Relaxed structures from a DFT study of Ni substituting for Al at the coincidence interface of Al-terminated θ-CuAl2(001) with O-terminated α-quartz SiO2(0001)

They can include metastable forms and reference structures, such as a clean host or a free molecule. Learned potentials proposed many of the starting structures, and made any amorphous part.

A periodic cell (Al59Cu30NiO60Si25), relaxed in r2SCAN with the first 33 atoms held:
175
Lattice="6.0007 6.0007 0 -12.0015 6.0007 0 0.1169 0.6609 22.6178" pbc="T T T"
Al 0.619 3.66 0.053
Al -5.55 5.508 0.087
Al 3.239 3.536 0.199
Al -7.924 4.222 0.271
Cu -5.971 8.107 0.367
Cu 0.267 1.267 0.821
Al 4.254 6.035 0.824
Al -0.19 6.169 0.822
Cu -5.81 2.96 0.87
Al -7.875 6.956 1.012
Cu -3.74 4.125 1.244
Al -4.161 9.247 1.242
Si 0.973 8.276 19.82
Si -8.948 5.575 20.029
Si -3.844 6.82 20.084
Si -0.735 3.488 20.204
Si -7.188 10.127 20.227
O -0.461 8.734 20.315
O -10.153 6.341 20.795
O -2.442 6.659 20.939
O -5.091 6.608 21.023
O 2.003 7.923 21.016
O -8.457 9.69 21.11
O -2.273 10.514 21.092
O 0.512 3.317 21.195
O -2.027 3.926 21.155
Al -1.923 8.589 21.187
O -5.868 10.186 21.176
Cu -9.641 8.009 22.038
Al -5.25 11.638 22.083
Al -3.192 2.905 22.272
Al -2.028 5.475 22.258
Cu 2.129 6.307 22.436
Cu -2.004 7.804 1.084
Cu -9.876 5.684 1.418
Cu -1.144 3.594 1.743
Cu -4.203 6.751 1.768
Cu 1.937 7.021 1.814
Cu -7.163 9.687 1.969
Al -2.227 5.651 2.873
Al 0.851 4.779 2.984
Al -5.197 4.766 3.094
Al -6.133 7.689 3.121
Al -0.202 7.707 3.113
Al -0.293 1.611 3.158
Al 2.759 2.865 3.247
Al -3.191 2.826 3.255
Al -8.079 5.739 3.291
Al -3.011 8.557 3.34
Al 3.784 5.613 3.36
Al -5.051 10.502 3.388
Cu -10.191 6.694 4.147
Cu -7.089 3.718 4.218
Cu -1.114 3.729 4.237
Cu 1.831 6.73 4.288
Cu -4.146 6.671 4.354
Cu -7.137 9.667 4.443
Al 0.95 2.724 5.409
Al -0.151 5.742 5.428
Al -2.074 1.656 5.487
Al -5.054 2.775 5.466
Al -3.127 4.694 5.483
Al -6.156 5.756 5.494
Al -8.129 7.649 5.509
Al -3.2 10.612 5.496
Al -2.076 7.569 5.572
Al -5.13 8.704 5.628
Al -6.222 11.753 5.554
Al 2.807 4.656 5.744
Cu -1.055 3.696 6.635
Cu -1.125 9.682 6.571
Cu -10.153 6.665 6.672
Cu 1.907 6.749 6.744
Cu -4.142 6.701 6.811
Cu -7.183 9.679 6.895
Al -7.971 5.79 7.661
Al -0.209 7.581 7.719
Al -3.081 2.783 7.775
Al -0.016 1.71 7.941
Al -5.041 4.652 7.854
Al -3.145 8.702 7.924
Al -5.155 10.578 7.895
Al 0.749 4.855 7.951
Al -2.182 5.641 7.968
Al -9.195 8.633 8.04
Al -6.107 7.736 8.089
Ni 3.043 4.991 8.264
Cu -1.017 9.578 8.869
Cu -1.12 3.645 9.048
Cu -10.094 6.413 9.099
Cu 1.941 7.02 9.2
Cu -4.133 6.756 9.395
Cu -7.21 9.668 9.457
Al -8.662 4.677 10.063
Al -8.008 7.249 10.125
Al -6.025 5.36 10.275
Al -2.166 7.927 10.413
Al 0.46 8.502 10.365
Al -2.541 2.428 10.573
Al 0.759 4.079 10.576
Al 3.371 5.554 10.61
Al -5.608 11.09 10.615
Al -1.838 5.248 10.779
Al -5.633 8.17 10.889
Al -10.487 7.755 11.047
O -2.536 9.541 11.531
O -5.445 3.984 11.564
O -2.865 3.947 11.71
O 2.032 5.161 11.783
O 3.981 7.058 11.774
O -8.851 7.568 11.827
O -5.008 9.741 11.763
O -0.386 4.986 11.864
O -11.52 6.473 11.894
O -6.326 7.655 12.459
Si -4.212 4.185 12.62
Si -3.671 9.58 12.698
Si -0.788 0.865 12.851
Si 0.828 5.427 12.855
Si -7.792 7.867 13.038
O -4.282 5.68 13.193
O 0.553 6.9 13.458
O -3.529 8.19 13.483
O -0.498 2.24 13.612
O -8.098 9.365 13.579
O -3.6 10.839 13.679
O -4.217 3.132 13.838
O 5.041 5.668 13.904
O 0.99 4.374 14.072
Si -3.851 6.814 14.257
O -8.067 6.879 14.282
Si 1.079 7.908 14.63
Si -7.423 10.322 14.68
Si 0.066 3.237 14.762
Si -8.808 5.592 14.876
O -2.507 6.278 14.98
O -5.006 7.107 15.338
O -1.202 3.97 15.414
O -7.721 4.556 15.438
O -6.208 9.502 15.383
O 2.153 7.073 15.485
O -0.094 8.497 15.576
O 0.929 2.405 15.824
O 3.533 4.781 15.805
O -9.867 6.058 15.998
Si -1.997 5.204 16.081
Si -5.686 8.24 16.271
Si -0.88 9.627 16.445
Si 2.695 5.953 16.531
O -3.266 4.511 16.789
Si -10.498 7.29 16.847
O -1.026 6.017 17.078
O -6.873 7.479 17.059
O 1.464 5.179 17.249
O -5.84 4.559 17.254
O -4.571 8.819 17.286
O 3.658 6.772 17.522
O -1.944 8.947 17.471
O -11.711 6.706 17.733
O -9.352 7.972 17.772
Si -4.379 4.636 17.946
Si 0.193 5.72 18.107
Si -3.349 9.23 18.227
Si -7.832 7.8 18.331
Si 4.897 6.808 18.555
O -4.058 6.049 18.683
O -3.467 10.753 18.722
O 0.745 7.041 18.805
O -4.254 3.445 18.996
O -7.149 9.115 18.959
O -0.393 4.666 19.157
O -1.139 2.187 19.369
O -7.856 6.63 19.453
O 4.702 5.616 19.6
O -3.406 8.384 19.655

A periodic cell (Al59Cu30NiO60Si25), relaxed in r2SCAN with the first 33 atoms held:
175
Lattice="6.0007 6.0007 0 -12.0015 6.0007 0 0.1169 0.6609 22.6178" pbc="T T T"
Al 0.619 3.66 0.053
Al -5.55 5.508 0.087
Al 3.239 3.536 0.199
Al -7.924 4.222 0.271
Cu -5.971 8.107 0.367
Cu 0.267 1.267 0.821
Al 4.254 6.035 0.824
Al -0.19 6.169 0.822
Cu -5.81 2.96 0.87
Al -7.875 6.956 1.012
Cu -3.74 4.125 1.244
Al -4.161 9.247 1.242
Si 0.973 8.276 19.82
Si -8.948 5.575 20.029
Si -3.844 6.82 20.084
Si -0.735 3.488 20.204
Si -7.188 10.127 20.227
O -0.461 8.734 20.315
O -10.153 6.341 20.795
O -2.442 6.659 20.939
O -5.091 6.608 21.023
O 2.003 7.923 21.016
O -8.457 9.69 21.11
O -2.273 10.514 21.092
O 0.512 3.317 21.195
O -2.027 3.926 21.155
Al -1.923 8.589 21.187
O -5.868 10.186 21.176
Cu -9.641 8.009 22.038
Al -5.25 11.638 22.083
Al -3.192 2.905 22.272
Al -2.028 5.475 22.258
Cu 2.129 6.307 22.436
Cu -2.006 7.801 1.086
Cu -9.876 5.685 1.425
Cu -1.153 3.617 1.735
Cu -4.212 6.757 1.769
Cu 1.943 7.032 1.813
Cu -7.166 9.694 1.977
Al -2.24 5.676 2.867
Al 0.865 4.788 2.982
Al -0.245 1.668 3.142
Al -5.19 4.766 3.106
Al -6.138 7.698 3.126
Al -0.205 7.706 3.114
Al 2.742 2.857 3.24
Al -3.198 2.841 3.262
Al -8.063 5.733 3.289
Al -3.014 8.561 3.342
Al 3.846 5.663 3.364
Al -5.048 10.499 3.393
Cu -10.172 6.695 4.139
Cu -7.091 3.71 4.222
Cu -1.115 3.763 4.214
Cu 1.851 6.738 4.282
Cu -4.16 6.689 4.357
Cu -7.149 9.68 4.46
Al -0.153 5.752 5.413
Al -2.041 1.69 5.469
Al 0.89 2.67 5.525
Al -5.048 2.776 5.464
Al -3.155 4.703 5.466
Al -6.168 5.76 5.49
Al -8.172 7.644 5.519
Al -3.189 10.61 5.495
Al -6.203 11.791 5.502
Al 2.725 4.603 5.632
Al -2.083 7.578 5.582
Al -5.138 8.736 5.642
Cu -1.111 3.78 6.606
Cu -1.112 9.672 6.576
Cu -10.131 6.613 6.686
Cu 1.884 6.71 6.719
Cu -4.165 6.723 6.808
Cu -7.29 9.634 6.897
Ni -0.396 1.458 7.327
Al -7.929 5.78 7.668
Al -0.186 7.548 7.73
Al -2.96 2.642 7.82
Al -4.975 4.592 7.812
Al 0.845 4.765 7.876
Al -2.184 5.692 7.944
Al -3.16 8.763 7.93
Al -5.346 10.742 7.888
Al 3.931 5.82 7.97
Al -9.392 8.606 8.048
Al -6.102 7.784 8.094
Cu -0.966 9.558 8.871
Cu -1.138 3.699 8.983
Cu -9.991 6.305 9.097
Cu 1.972 6.86 9.226
Cu -4.116 6.801 9.359
Cu -7.252 9.749 9.44
Al -7.974 7.3 10.065
Al -8.51 4.709 10.154
Al -5.927 5.347 10.255
Al 0.538 8.461 10.326
Al 0.707 4.011 10.428
Al -2.122 7.914 10.406
Al -2.43 2.453 10.56
Al -5.535 11.084 10.605
Al -1.719 5.276 10.807
Al 3.346 5.537 10.769
Al -5.588 8.139 10.875
Al -10.435 7.729 10.988
O -5.327 3.941 11.506
O -2.466 9.52 11.573
O -2.753 3.966 11.74
O 4.113 7.108 11.709
O -4.959 9.708 11.717
O -0.178 4.994 11.784
O -8.812 7.602 11.78
O -11.435 6.457 11.892
O 2.328 5.292 12.182
O -6.301 7.648 12.435
Si -4.138 4.152 12.612
Si -3.647 9.544 12.693
Si -0.716 0.853 12.835
Si 0.927 5.424 12.922
Si -7.769 7.845 13.016
O -4.286 5.633 13.208
O 0.476 6.873 13.515
O -3.531 8.143 13.456
O -0.437 2.21 13.622
O -8.076 9.316 13.609
O -3.624 10.788 13.695
O -4.184 3.071 13.802
O 5.077 5.634 13.852
O 0.949 4.37 14.149
O -8.055 6.813 14.218
Si -3.855 6.784 14.256
Si 1.071 7.893 14.632
Si -7.403 10.315 14.668
Si 0.041 3.217 14.797
Si -8.821 5.571 14.866
O -2.51 6.262 14.984
O -5.008 7.102 15.331
O -1.273 3.909 15.406
O -6.186 9.512 15.391
O -7.745 4.546 15.463
O 2.145 7.066 15.497
O -0.071 8.531 15.585
O 3.555 4.797 15.784
O 0.88 2.408 15.894
O -9.872 6.08 15.974
Si -2.004 5.177 16.078
Si -5.676 8.241 16.268
Si 2.712 5.951 16.528
Si -0.88 9.632 16.461
O -3.283 4.516 16.797
Si -10.5 7.281 16.868
O -0.995 5.975 17.05
O -6.869 7.484 17.055
O -5.858 4.577 17.277
O 1.502 5.169 17.276
O -4.557 8.807 17.288
O 3.685 6.775 17.509
O -1.932 8.93 17.487
O -11.685 6.666 17.771
O -9.345 7.964 17.779
Si -4.39 4.643 17.955
Si 0.211 5.71 18.104
Si -3.341 9.225 18.231
Si -7.824 7.797 18.333
Si 4.907 6.802 18.561
O -4.058 6.057 18.683
O -3.459 10.751 18.72
O 0.739 7.047 18.796
O -4.257 3.452 19.005
O -7.142 9.114 18.961
O -0.389 4.672 19.164
O -1.131 2.188 19.365
O -7.851 6.629 19.457
O 4.685 5.618 19.612
O -3.406 8.387 19.664

A periodic cell (Al59Cu30NiO60Si25), relaxed in r2SCAN with the first 33 atoms held:
175
Lattice="6.0007 6.0007 0 -12.0015 6.0007 0 0.1169 0.6609 22.6178" pbc="T T T"
Al 0.619 3.66 0.053
Al -5.55 5.508 0.087
Al 3.239 3.536 0.199
Al -7.924 4.222 0.271
Cu -5.971 8.107 0.367
Cu 0.267 1.267 0.821
Al 4.254 6.035 0.824
Al -0.19 6.169 0.822
Cu -5.81 2.96 0.87
Al -7.875 6.956 1.012
Cu -3.74 4.125 1.244
Al -4.161 9.247 1.242
Si 0.973 8.276 19.82
Si -8.948 5.575 20.029
Si -3.844 6.82 20.084
Si -0.735 3.488 20.204
Si -7.188 10.127 20.227
O -0.461 8.734 20.315
O -10.153 6.341 20.795
O -2.442 6.659 20.939
O -5.091 6.608 21.023
O 2.003 7.923 21.016
O -8.457 9.69 21.11
O -2.273 10.514 21.092
O 0.512 3.317 21.195
O -2.027 3.926 21.155
Al -1.923 8.589 21.187
O -5.868 10.186 21.176
Cu -9.641 8.009 22.038
Al -5.25 11.638 22.083
Al -3.192 2.905 22.272
Al -2.028 5.475 22.258
Cu 2.129 6.307 22.436
Cu -2.005 7.804 1.088
Cu -9.879 5.691 1.437
Cu -1.147 3.596 1.751
Cu -4.194 6.736 1.765
Cu 1.936 7.032 1.82
Cu -7.144 9.67 1.941
Al -2.239 5.641 2.883
Al 0.842 4.793 3.007
Al -5.205 4.76 3.1
Al -6.116 7.657 3.114
Al -0.202 7.686 3.12
Al -0.327 1.603 3.154
Al 2.746 2.838 3.171
Al -3.2 2.84 3.282
Al 3.773 5.603 3.329
Al -8.053 5.681 3.271
Al -3.011 8.519 3.349
Al -5.048 10.463 3.385
Cu -10.191 6.67 4.059
Cu -7.081 3.676 4.236
Cu -1.112 3.735 4.262
Cu 1.829 6.729 4.306
Cu -4.139 6.639 4.378
Cu -7.149 9.643 4.395
Al 0.92 2.67 5.4
Al -8.12 7.591 5.425
Al -2.078 1.679 5.53
Al -5.046 2.769 5.502
Al -3.109 4.68 5.547
Al -6.148 5.728 5.537
Al -0.125 5.71 5.512
Al -3.186 10.548 5.479
Al -6.239 11.743 5.516
Al 2.754 4.636 5.626
Al -2.066 7.537 5.613
Al -5.126 8.661 5.609
Cu -10.149 6.589 6.589
Cu -1.106 9.654 6.598
Cu -1.049 3.708 6.692
Cu -4.129 6.67 6.845
Cu 1.903 6.722 6.767
Cu -7.189 9.678 6.809
Al -8.038 5.74 7.661
Al -9.237 8.647 7.681
Al -0.224 7.557 7.782
Al -0.063 1.637 7.896
Al -2.992 2.749 7.888
Al -5.016 4.595 7.888
Al -3.177 8.72 7.928
Al -5.185 10.599 7.859
Al 0.879 4.791 8.049
Al -6.196 7.708 8.03
Al -2.165 5.599 8.134
Al 3.92 5.791 8.057
Cu -1.061 9.62 8.913
Cu -10.139 6.399 9.091
Cu -1.031 3.572 9.176
Cu 1.947 7.006 9.241
Cu -7.28 9.688 9.341
Cu -4.251 6.835 9.388
Ni 1.367 2.902 9.484
Al -8.563 4.929 10.209
Al -8.52 7.731 10.236
Al -5.986 5.333 10.338
Al 2.491 4.748 10.374
Al -2.241 7.956 10.413
Al 0.388 8.437 10.445
Al -5.65 11.069 10.57
Al -2.561 2.403 10.763
Al -1.65 5.182 10.927
Al -5.827 8.181 10.866
O -2.626 9.594 11.508
Al 1.162 2.039 11.563
O -5.463 3.937 11.61
O -2.922 4.031 11.692
O -11.778 6.434 11.782
O -5.12 9.723 11.778
O 2.149 5.282 11.995
O -9.132 7.714 12.088
O -2.141 1.478 12.219
O -0.522 5.074 12.223
O -6.525 7.628 12.402
Si -4.226 4.225 12.653
Si -3.749 9.598 12.684
Si -0.855 0.918 12.932
Si 0.853 5.492 12.904
O -4.369 5.748 13.146
Si -7.895 7.926 13.147
O 0.097 2.234 13.402
O 0.627 7.017 13.457
O -3.558 8.218 13.481
O -8.018 9.454 13.661
O -3.627 10.871 13.659
O -4.193 3.255 13.936
O 5.092 5.815 14.092
O 1.089 4.523 14.225
Si -3.866 6.823 14.239
O -8.11 6.922 14.387
Si 0.201 3.288 14.72
Si 1.119 7.968 14.657
Si -7.366 10.405 14.777
Si -8.85 5.591 14.895
O -2.541 6.207 14.933
O -1.237 3.847 15.215
O -5.007 7.13 15.332
O -6.151 9.559 15.45
O -7.759 4.56 15.462
O 2.158 7.114 15.544
O -0.087 8.523 15.595
O 0.91 2.427 15.872
O 3.579 4.809 15.904
Si -1.971 5.096 15.974
O -9.929 6.036 16.006
Si -5.661 8.254 16.291
Si -0.863 9.655 16.453
Si 2.704 5.987 16.573
O -3.205 4.448 16.789
O -0.951 5.886 16.947
Si -10.51 7.287 16.863
O -6.852 7.488 17.07
O -5.799 4.597 17.226
O 1.521 5.173 17.321
O -4.527 8.786 17.307
O -1.899 8.97 17.51
O 3.654 6.83 17.56
O -11.71 6.707 17.765
O -9.341 7.952 17.77
Si -4.336 4.626 17.927
Si 0.194 5.703 18.087
Si -3.319 9.231 18.242
Si -7.823 7.796 18.334
Si 4.896 6.813 18.575
O -4.015 6.035 18.682
O -3.469 10.755 18.726
O 0.682 7.052 18.791
O -4.255 3.437 18.987
O -7.145 9.113 18.965
O -0.417 4.671 19.154
O -1.135 2.177 19.403
O -7.85 6.628 19.46
O 4.691 5.615 19.611
O -3.397 8.388 19.672

A periodic cell (Al60Cu30O60Si25), relaxed in r2SCAN with the first 33 atoms held:
175
Lattice="6.0007 6.0007 0 -12.0015 6.0007 0 0.1169 0.6609 22.6178" pbc="T T T"
Al 0.619 3.66 0.053
Al -5.55 5.508 0.087
Al 3.239 3.536 0.199
Al -7.924 4.222 0.271
Cu -5.971 8.107 0.367
Cu 0.267 1.267 0.821
Al 4.254 6.035 0.824
Al -0.19 6.169 0.822
Cu -5.81 2.96 0.87
Al -7.875 6.956 1.012
Cu -3.74 4.125 1.244
Al -4.161 9.247 1.242
Si 0.973 8.276 19.82
Si -8.948 5.575 20.029
Si -3.844 6.82 20.084
Si -0.735 3.488 20.204
Si -7.188 10.127 20.227
O -0.461 8.734 20.315
O -10.153 6.341 20.795
O -2.442 6.659 20.939
O -5.091 6.608 21.023
O 2.003 7.923 21.016
O -8.457 9.69 21.11
O -2.273 10.514 21.092
O 0.512 3.317 21.195
O -2.027 3.926 21.155
Al -1.923 8.589 21.187
O -5.868 10.186 21.176
Cu -9.641 8.009 22.038
Al -5.25 11.638 22.083
Al -3.192 2.905 22.272
Al -2.028 5.475 22.258
Cu 2.129 6.307 22.436
Cu -2.009 7.805 1.094
Cu -9.878 5.686 1.417
Cu -1.151 3.599 1.744
Cu -4.21 6.746 1.768
Cu 1.926 7.029 1.815
Cu -7.17 9.678 1.963
Al -2.245 5.654 2.869
Al 0.833 4.788 2.986
Al -5.207 4.766 3.1
Al -6.143 7.677 3.122
Al -0.223 7.704 3.115
Al -0.311 1.626 3.15
Al 2.727 2.85 3.209
Al -3.214 2.84 3.262
Al 3.766 5.619 3.339
Al -8.087 5.72 3.28
Al -3.024 8.553 3.346
Al -5.067 10.488 3.38
Cu -10.21 6.693 4.12
Cu -7.108 3.715 4.226
Cu -1.128 3.744 4.239
Cu 1.802 6.734 4.293
Cu -4.167 6.676 4.366
Cu -7.175 9.661 4.432
Al 0.895 2.698 5.448
Al -2.112 1.678 5.49
Al -5.08 2.801 5.465
Al -3.142 4.713 5.494
Al -0.182 5.748 5.461
Al -6.187 5.77 5.511
Al -8.178 7.636 5.487
Al -3.225 10.607 5.492
Al -6.25 11.745 5.525
Al -2.105 7.59 5.606
Al -5.15 8.707 5.622
Al 2.721 4.628 5.654
Cu -1.1 3.728 6.64
Cu -1.146 9.698 6.581
Cu -10.187 6.639 6.652
Cu 1.864 6.736 6.736
Cu -4.167 6.717 6.822
Cu -7.227 9.685 6.865
Al -8.04 5.8 7.673
Al -0.239 1.58 7.782
Al -3.183 2.83 7.758
Al -0.23 7.618 7.75
Al -5.111 4.699 7.883
Al -9.245 8.658 7.907
Al -3.226 8.76 7.929
Al -5.211 10.643 7.914
Al -2.201 5.682 8.041
Al 3.855 5.762 8.029
Al 0.742 4.935 8.062
Al -6.186 7.729 8.059
Cu -1.092 9.622 8.887
Cu -1.25 3.618 9.024
Cu -10.214 6.535 9.143
Cu 1.952 7.029 9.223
Cu -4.236 6.811 9.372
Cu -7.298 9.646 9.414
Al 0.868 2.969 9.792
Al -8.753 4.751 10.082
Al -8.227 7.385 10.219
Al -6.118 5.393 10.31
Al 2.701 4.915 10.377
Al -2.208 7.897 10.38
Al 0.414 8.515 10.385
Al -5.682 11.039 10.61
Al -2.552 2.405 10.727
Al -1.637 5.161 10.883
Al -5.711 8.155 10.891
O -2.594 9.553 11.499
O -5.487 3.991 11.576
O -2.921 4.024 11.672
O -5.061 9.71 11.789
Al 1.332 1.838 11.867
O -11.722 6.325 11.915
O 2.215 5.289 12.009
O -0.46 5.009 12.14
O -8.94 7.57 12.077
O -2.067 1.491 12.182
O -6.356 7.622 12.473
Si -4.237 4.224 12.62
Si -3.692 9.582 12.695
Si 0.88 5.448 12.874
Si -0.859 0.875 12.973
O -4.34 5.732 13.159
Si -7.75 7.866 13.177
O 0.16 2.127 13.506
O 0.602 6.951 13.466
O -3.509 8.211 13.508
O -8.001 9.387 13.673
O -3.573 10.869 13.656
O -4.22 3.209 13.875
O 5.005 5.789 14.135
O 1.111 4.463 14.188
Si -3.842 6.812 14.246
O -7.997 6.867 14.412
Si 1.118 7.929 14.634
Si 0.223 3.268 14.762
Si -7.391 10.356 14.803
Si -8.808 5.572 14.91
O -2.518 6.195 14.938
O -1.223 3.835 15.211
O -4.982 7.119 15.341
O -7.772 4.507 15.502
O 2.176 7.082 15.516
O -6.154 9.539 15.468
O -0.066 8.494 15.597
O 3.544 4.737 15.927
O 0.924 2.464 15.954
Si -1.958 5.084 15.978
O -9.912 6.067 15.975
Si -5.636 8.238 16.304
Si -0.842 9.614 16.47
Si 2.713 5.967 16.567
O -3.19 4.436 16.793
O -0.937 5.874 16.947
Si -10.485 7.283 16.888
O -6.814 7.465 17.096
O -5.783 4.577 17.222
O 1.529 5.179 17.336
O -4.495 8.79 17.298
O 3.694 6.815 17.52
O -1.866 8.932 17.541
O -11.678 6.68 17.785
O -9.308 7.932 17.789
Si -4.324 4.621 17.929
Si 0.199 5.704 18.095
Si -3.294 9.223 18.247
Si -7.791 7.783 18.353
Si 4.912 6.807 18.569
O -4.011 6.035 18.679
O -3.44 10.755 18.713
O 0.683 7.061 18.784
O -4.245 3.437 18.994
O -7.124 9.11 18.97
O -0.417 4.679 19.163
O -1.125 2.181 19.384
O -7.832 6.624 19.484
O 4.682 5.613 19.606
O -3.4 8.391 19.679

A slab (Al59Cu30NiO60Si25, net moment 1.7 μB), relaxed in r2SCAN with the first 33 atoms held:
175
Lattice="6.0007 6.0007 0 -12.0015 6.0007 0 0 0 34.44" pbc="T T F"
Si 0.973 8.276 14.96
Si -8.948 5.575 15.169
Si -3.844 6.82 15.224
Si -0.735 3.488 15.343
Si -7.188 10.127 15.366
O -0.461 8.734 15.455
O -10.153 6.341 15.935
O -2.442 6.659 16.078
O 3.544 3.689 16.25
O -8.274 4.513 16.232
O -5.091 6.608 16.162
O 2.003 7.923 16.155
O 0.512 3.317 16.334
O -2.027 3.926 16.295
Al -1.923 8.589 16.326
O -5.868 10.186 16.315
Al -11.251 5.637 17.222
Cu -9.641 8.009 17.177
Al -3.192 2.905 17.411
Al -2.028 5.475 17.397
Cu 2.129 6.307 17.576
Al 0.736 4.32 17.81
Al -5.433 6.169 17.845
Al 3.356 4.197 17.956
Al -7.807 4.883 18.028
Cu -5.854 8.768 18.124
Cu 0.384 1.928 18.578
Cu -5.693 3.621 18.627
Al 4.371 6.695 18.581
Al -0.073 6.829 18.58
Al -7.758 7.617 18.769
Cu -3.624 4.786 19.001
Al -4.044 9.908 18.999
O -8.61 7.803 6.537
O -3.501 9.715 6.499
O -0.251 0.682 6.574
O -3.27 3.976 6.568
O 1.54 5.707 6.671
O -10.897 6.513 7.412
O -6.266 7.832 7.607
O -2.169 4.128 7.739
O 2.668 5.835 7.817
Si -4.075 9.254 7.904
Si -7.908 7.769 7.986
Si -3.748 4.033 8.112
O -5.752 9.104 8.077
Si -0.336 0.579 8.185
Si 1.14 5.426 8.213
O -3.46 7.805 8.329
O -4.453 5.331 8.739
O -4.338 2.75 8.846
O 0.856 3.969 8.79
O -8.238 6.421 8.812
O 5.199 5.306 8.991
O -8.24 8.999 8.994
O -0.683 1.849 9.096
O 0.289 6.519 9.053
O -3.82 10.295 9.145
Si -3.896 6.705 9.4
Si -0.029 3.115 9.835
Si -7.515 10.152 9.838
Si -8.952 5.438 9.856
Si 0.897 7.782 9.876
O -2.596 6.332 10.292
O -1.213 4.04 10.4
O -5.058 7.265 10.376
O -0.262 8.589 10.649
O 3.324 4.897 10.691
O -7.794 4.75 10.75
O -9.933 6.254 10.874
O 1.947 7.183 10.944
O -6.459 9.519 10.897
O 0.881 2.594 11.071
Si -1.937 5.209 11.223
Si -5.687 8.237 11.476
Si -6.907 3.725 11.588
Si 2.693 5.964 11.698
Si -10.466 7.374 11.902
O -3.102 4.443 12.048
O -0.88 5.971 12.178
O -5.737 4.554 12.345
O -6.722 7.332 12.341
O -4.51 8.784 12.452
O 1.609 5.115 12.576
O 3.807 6.693 12.605
O -1.876 9.015 12.703
O -9.251 7.948 12.828
O 0.416 0.741 12.904
Si -4.311 4.619 13.085
Si 0.268 5.689 13.272
Si -3.316 9.238 13.384
Si -7.78 7.762 13.474
Si -1.005 0.797 13.672
O -4.025 6.045 13.836
O -9.486 4.76 13.883
O 0.761 7.034 13.976
O -7.145 9.104 14.12
O -4.252 3.468 14.194
O -0.402 4.703 14.353
O -1.113 2.177 14.514
O -7.862 6.651 14.663
O 4.766 5.63 14.765
O -3.392 8.397 14.839
Cu -1.884 8.472 18.871
Cu -9.75 6.349 19.201
Cu -1.038 4.277 19.509
Cu -4.086 7.396 19.544
Cu 2.034 7.697 19.581
Cu -7.024 10.355 19.69
Al -2.123 6.319 20.634
Al 0.942 5.441 20.752
Al -6.01 8.338 20.845
Al -0.189 2.298 20.896
Al 2.865 3.509 20.915
Al -5.12 5.418 20.883
Al -0.11 8.406 20.878
Al -3.107 3.503 21.024
Al 3.901 6.302 21.069
Al -7.944 6.363 21.072
Al -2.881 9.213 21.119
Al -4.9 11.154 21.143
Cu -10.081 7.374 21.88
Cu -1.027 4.4 21.993
Cu 1.91 7.404 22.032
Cu -6.999 4.367 22.133
Cu -4.046 7.323 22.124
Cu -7.016 10.313 22.109
Al 1.015 3.394 23.192
Al -3.064 5.335 23.249
Al -0.091 6.412 23.217
Al -8.019 8.288 23.227
Al -0.113 0.403 23.262
Al -2.01 2.31 23.26
Al -4.993 3.436 23.308
Al -9.073 5.276 23.328
Al 2.894 5.293 23.32
Al -4.987 9.363 23.338
Al -6.072 6.393 23.368
Al -1.98 8.298 23.436
Cu -1.027 4.346 24.387
Cu -10.064 7.339 24.385
Cu 1.96 7.358 24.438
Cu -7.043 10.329 24.487
Cu -7.029 4.356 24.585
Cu -4.048 7.345 24.565
Al -0.153 2.234 25.532
Al -3.114 3.408 25.586
Al 2.886 3.374 25.574
Al 0.999 5.306 25.557
Al -8.022 6.439 25.636
Al -1.957 6.372 25.614
Al -5.008 11.278 25.615
Al -6.098 8.329 25.694
Al -0.047 8.299 25.661
Al -5.025 5.345 25.803
Al 3.886 6.277 25.77
Al -3.055 9.377 25.809
Cu -1.06 4.302 26.8
Cu -10.096 7.322 26.829
Cu 1.958 7.333 26.92
Cu -7.072 10.351 26.948
Cu -7.023 4.346 27.085
Cu -4.042 7.367 27.069
Ni 2.473 4.875 27.466
Al -0.121 0.421 27.883
Al -1.982 2.299 27.871
Al 0.842 3.239 27.948
Al -4.851 3.427 27.923
Al -3.005 5.271 27.927
Al -9.119 5.361 27.943
Al -6.418 6.704 27.905
Al -1.656 7.964 27.884
Al -4.976 9.529 27.939
Al 0.237 6.022 28.104
Al -8.347 8.596 28.083
